DFT results

DFT-PBEsol predicts that N atom adsorption on the (110) surface of W (Im-3m, No. 229) (unreconstructed vicinal (5 4 -1) surface, steps along [1-11], terrace width 11.6 Å, one N per 8.2 Å of step length, N at a mid-terrace site coordinated to 3 terrace W) (remark: converged only to about 0.04 eV) has a WF shift vs. the pristine surface of 0.05 eV.
DFT-PBEsol gives cobalt as a solute on the (111) face of Pt (Fm-3m, No. 225) (Co substituting for an edge Pt atom of the close-packed B-type step (triangular microfacet) on unreconstructed vicinal (332), terrace width 12.8 Å, one Co per 8.3 Å of step) (remark: converged only to about 0.04 eV) a WF shift vs. the pristine surface of 0.01 eV.
DFT-PBEsol predicts that cobalt as a solute on the (111) face of Cu (Fm-3m, No. 225) (unreconstructed vicinal (557), A-type steps, 12.4 Å terraces, Co adatom attached to the step, one per 7.6 Å of step length) (remark: converged only to about 0.04 eV) has a WF shift vs. the pristine surface of -0.06 eV.
DFT-PBEsol predicts that the solute Mg on the (110) surface of Mo (Im-3m) (unreconstructed, with the step along [1-11], on the vicinal (5 4 -1) surface with terraces 11.5 Å wide, one Mg per 8.1 Å of step, with Mg in place of a top-layer Mo atom in the terrace's middle) (remark: converged only to about 0.04 eV) has a WF shift vs. the pristine surface of -0.04 eV.